We ran rev-vdW-DF2 on Br substituting for S in ZrSnSSe3 (P3m1) (1 in 4) (remark: doubtful: it includes the strain energy of another functional's geometry) and found that its substitutional energy is 0.05 eV. We ran PET-OMat-S (machine-learned potential) on the Ta(W) defect in delta-WN (substitution level 1/18) and found that its substitutional energy is -2.11 eV. We ran PBEsol on the Y(Zr) defect in ZrHf (P-6m2, No. 187) (-3% (0001) epitaxial strain, dopant fraction 1/18) and found that its substitutional energy is 0.46 eV. We ran PET-OMat-S (machine-learned potential) on the Al(Ge) defect (site 2 of 3) in Ge3Si3N8 (Pm, No. 6) (substitution level 1/6) and found that its substitutional energy is -1.62 eV. We ran PBE on the Cl(S) defect (next to 3 Cd and 1 Zn) in ZnCdSSe (P3m1, No. 156) (substitution level 1/8) and found that its substitutional energy is 0.64 eV. When the Si(P) defect in HgNa4P2 (R-3m, No. 166) (substitution level 1/8) is calculated with r2SCAN, the substitutional energy is 2.23 eV. When the W(Ru) defect in rutile RuO2 (substitution level 1/8) is calculated with r2SCAN (remark: doubtful: it includes the strain energy of another functional's geometry), the substitutional energy is -3.17 eV. We ran PBE+D3(BJ) on the Ge(Sb) defect in trigonal SbI3 (-0.5% (0001) epitaxial strain, dopant fraction 1/8) and found that its substitutional energy is 0.68 eV. When the Cd(Al) defect (next to 8 Al and 4 Cu) in Al3Cu2 (I4/mmm, No. 139) (substitution level 1/15) is calculated with r2SCAN, the substitutional energy is 0.76 eV. When the O(N) defect (next to 2 Hf and 4 Ti) in Ti5HfN6 (P-1, No. 2) (substitution level 1/12) is calculated with PBEsol, the substitutional energy is -1.43 eV. When the Si(In) defect in InSc5N6 (P-3m1, No. 164) (substitution level 1/4) is calculated with LDA (remark: doubtful), the substitutional energy is -1.55 eV. When the Nb(Ta) defect in TaTiC2 (P4/mmm, No. 123) (substitution level 1/8) is calculated with PET-OMAD-S (machine-learned potential), the substitutional energy is 0.26 eV. We ran PBE on the Ag(Cu) defect (site 3 of 3) in eta2-CuAl (substitution level 1/15) (remark: doubtful: it includes the strain energy of another functional's geometry) and found that its substitutional energy is 0.64 eV. We ran PBE+D4 on the I(Se) defect (next to 3 Ga) in GaInSe2 (R3m, No. 160) (ε_biaxial = +2%, strain plane (0001) in the ordered-cell basis, doping level 1/14) (remark: doubtful: it includes the strain energy of another functional's geometry) and found that its substitutional energy is 0.82 eV. When As substituting for P (9-fold site) in MgRh6P4 (P-6m2) (1 in 12) is calculated with MACE-MPA-0 (machine-learned potential), the substitutional energy is 0.60 eV. When Pb substituting for In in InAl3O6 (R3) (1 in 4) is calculated with SevenNet-0 (machine-learned potential), the substitutional energy is 2.51 eV. When the In(Al) defect (site 3 of 4) in Al4P3As (R3m, No. 160) (substitution level 1/16) is calculated with r2SCAN (remark: doubtful: it includes the strain energy of another functional's geometry), the substitutional energy is 0.83 eV. We ran PBEsol on V substituting for Ti in HfZr2TiO8 (I-4) (1 in 4) and found that its substitutional energy is 2.54 eV. We ran rev-vdW-DF2 on the Bi(Sn) defect in SnHfS2Te2 (P3m1, No. 156) (-0.5% (0001) epitaxial strain, dopant fraction 1/4) and found that its substitutional energy is 0.30 eV. We ran rev-vdW-DF2 on the Sn(Ga) defect (site 1 of 3) in Ga3InS4 (P3m1, No. 156) (substitution level 1/12) (remark: doubtful: it includes the strain energy of another functional's geometry) and found that its substitutional energy is 1.67 eV. When the As(S) defect in Ga4Se3S (P3m1, No. 156) (substitution level 1/4) is calculated with PBE+D3(BJ), the substitutional energy is 1.63 eV. When Se substituting for P in BaMn2P2 (I4/mmm) (1 in 10) is calculated with SevenNet-l3i5 (machine-learned potential), the substitutional energy is 0.05 eV. When the Ti(In) defect (site 3 of 3) in GaIn3P4 (P1, No. 1) (substitution level 1/12) is calculated with PBEsol, the substitutional energy is 0.01 eV. When Nb substituting for W (next to 6 S) in WSSe (P-6m2) (1 in 8) is calculated with PBE+D3(BJ), the substitutional energy is -1.01 eV. We ran PET-OMat-S (machine-learned potential) on the Cu(Co) defect in skutterudite CoP3 (substitution level 1/8) and found that its substitutional energy is 2.47 eV. We ran LDA on Y substituting for Mg in MgZnO2 (P3m1) (under -1.5% of biaxial strain in the (0001) plane, 1 in 9) (remark: doubtful: it includes the strain energy of another functional's geometry) and found that its substitutional energy is -0.28 eV. We ran optB88-vdW on the Ba(K) defect in MgKH3 (Pm-3m, No. 221) (substitution level 1/8) (remark: doubtful: it includes the strain energy of another functional's geometry) and found that its substitutional energy is 0.15 eV. When the Bi(Sn) defect in SnCu3 (P63/mmc, No. 194) (substitution level 1/6) is calculated with PET-OMAD-S (machine-learned potential), the substitutional energy is 0.77 eV. When the C(N) defect (site 3 of 4) in Si2GeN4 (P21/m, No. 11) (substitution level 1/16) is calculated with r2SCAN (remark: doubtful: it includes the strain energy of another functional's geometry), the substitutional energy is 3.12 eV. When Si substituting for Ga in Sc2GaN3 (P-3m1) (1 in 4) is calculated with PBEsol, the substitutional energy is -0.69 eV. When the Br(Cl) defect in AgCs2SbCl6 (I4/mmm, No. 139) (substitution level 1/18) is calculated with PBEsol, the substitutional energy is 0.24 eV. When Ga substituting for Si in Ge3Si (P-4m2) (1 in 8) is calculated with PET-MAD-S 1.6 (machine-learned potential), the substitutional energy is -0.25 eV.